Q: What does HISS give for a Te substitutional on Se (Te_Se) (site 2 of 5) in trigonal Se₁₀Sn₄Ta (space group P-3m1, trigonal) (sublattice concentration 1/30) (remark: doubtful)?
A: The density of states within about 0.4 eV of the Fermi level is 0.167 states/eV per atom.

Q: What does HSE06 hybrid DFT give for Ba2RhAuN (space group P4/mmm)?
A: The density of states within about 0.4 eV of the Fermi level is 0.342 states/eV per atom, the shear modulus (Hill average) is 29.83 GPa, the Young's modulus (Hill average) is 77.33 GPa, the elastic constant C11 is 96.83 GPa, the elastic constant C12 is 27.22 GPa and the elastic constant C13 is 28.28 GPa.

Q: What does r2SCAN meta-GGA give for La4Pd3Ag (space group Pmm2)?
A: The density of states within about 0.4 eV of the Fermi level is 0.812 states/eV per atom.

Task: estimate the r2SCAN meta-GGA result for Eu substituting for La in La2NiO4 (space group Cmce) (12.5% Eu).
Answer: density of states within about 0.4 eV of the Fermi level 0.145 states/eV per atom, spin polarisation near the Fermi level 99.90 %, net spin moment of the cell 14 μB and largest spin moment on one atom 6.472 μB

Task: estimate the HSEsol result for YbMgGe (space group Pnma).
Answer: density of states within about 0.4 eV of the Fermi level 0.105 states/eV per atom

Task: estimate the r2SCAN+D3(BJ)-ATM result for Sc2Se (space group Pnma).
Answer: density of states within about 0.4 eV of the Fermi level 0.840 states/eV per atom

Q: What does DFT-LDA give for the neutral Ir vacancy (V_Ir) (site 2 of 4) in monoclinic Ir₈Y₃Zr (space group Cm, monoclinic) (36-site supercell) (remark: doubtful: the average over energy may be far from the value at the Fermi level itself, and can even change the other way)?
A: The density of states within about 0.4 eV of the Fermi level is 0.750 states/eV per atom.

Q: What does HSE06 hybrid DFT give for MgZr3Pt2PdIn2 (space group Cm)?
A: The density of states within about 0.4 eV of the Fermi level is 0.336 states/eV per atom.